First-principles data

Compound & Case & Method & Remark & Ga 1s binding energy shift in the initial-state approximation, relative to the Ga mean in the pristine film [eV] & Initial-state ΔBE(Ga 1s) vs. the same atom without the defect [eV] \\
\hline
a-InGaZnO$_4$ cooled at a rate of 270 × 10¹² K/s & Ga atom (neighbours O at 1.88, 1.95, 1.99 and 1.99 Å; H at 1.68 Å; nearest metal Ga at 2.80 Å; 1.68 Å from the defect) at an O vacancy holding one H (charge -1; as H on metal; the missing O was bonded to 1 In, 1 Ga and 2 Zn; nearest metals Ga at 1.9 Å, In at 2.2 Å, Zn at 2.2 Å, Zn at 2.7 Å and Zn at 3.6 Å) & r2SCAN & not checked against measurements; a learned potential made the glass; it may ionize in a larger cell; metals trap two of the electrons, and in HSE06 such forms are almost never as stable as charge +1; without the cell's charged background, about 0.2 eV higher per unit of positive charge; with the core hole its sign may differ & 0.07 & 0.19 \\